Computed values

Calculations on F4O2Ra3 (C2/m) with HSE06 yield a theoretical smallest valence-to-conduction band separation at the same k-point of 5.16 eV.

Calculations on GdRh6Sb4 (P-6m2) with r2SCAN yield a shear modulus of elasticity of 49 GPa and an E of 134 GPa.

Calculations on La2Pd3Ge5 (Ibam) with r2SCAN yield a volume per atom of 19.6 Å³ per atom.

With DD-r2SCANH with spin-orbit coupling, we obtain for Cs2CaMgF6 (Fm-3m) a DD-r²SCANH direct–fundamental gap difference E_g,dir − E_g of 0.00 eV.